| formula | space group | system | theory | result |
|---|---|---|---|---|
| BaRhSbO₆ | P312, trigonal | temp. 300 K | r²SCAN | lattice contribution to the thermal conductivity along a within one grain of size 100 nm 4.4 W/(m K); intragranular κ_lat along the b axis (grain size 100 nm) 4.4 W/(m K); intragranular κ_lat along the c axis (grain size 100 nm) 2.0 W/(m K) |
| YPdAl₄Ge₂ | R-3m, rhombohedral | - | r²SCAN | TCR at 300 K 0.39 % per K; resistivity ρ at T = 77 K 2.2 μΩ cm; 8 nm wire resistivity at 300 K along the best of three axes 34 μΩ cm; current-weighted average electron MFP ⟨ℓ⟩ at 300 K 17 nm; Drude relaxation time at 300 K 19 fs; electronic thermal conductivity κe at 300 K estimated using the Wiedemann-Franz law 39 W/(m K) |
| Ba3Y2Cu2PtO10 | C2/m | - | r2SCAN and HSE06 | wavenumber of the most intense infrared band 566 cm-1; absolute infrared intensity of the most intense band 1934 km/mol; sum of IR intensities 11387 km/mol; maximum polar LO phonon wavenumber 669 cm-1 |
| Mg₁₄CoMnO₁₆ | P4/mmm, tetragonal | temp. 600 K | r2SCAN+U | cutoff frequency for 50% of the phonon heat transport 100 cm-1; cutoff frequency for 90% of the phonon heat transport 320 cm-1 |